At the r2SCAN meta-GGA level, a Ga atom (with a share of the trapped electrons; neighbours O at 1.88, 1.93 and 1.98 Å; H at 2.05 Å; nearest metal Ga at 2.42 Å; 1.47 Å from the defect) at an O vacancy holding one H (charge -1; as H on metal; the missing O was bonded to 3 Ga; nearest metals Ga at 1.5 Å, Ga at 1.7 Å, Ga at 2.1 Å, Zn at 3.6 Å and Ga at 3.6 Å) in gallium zinc oxide (amorphous, 2 Ga per 1 Zn) (remark: a learned potential made the glass; metals trap two of the electrons) shows a gain of s electrons in the atom's sphere (relative to the same atom without the defect) of 0.11.
According to B2GP-PLYP-D3(BJ)//ωB97X-D3(BJ), the gas-phase dissociative ionization e⁻ + SiF3(iPr-amd) → SiF2(iPr-amd)⁺ + F + 2 e⁻ (iPr-amd: N,N'-diisopropylacetamidinato) (remark: not checked against measurements) has a thermochemical threshold energy at 0 K of 11.36 eV.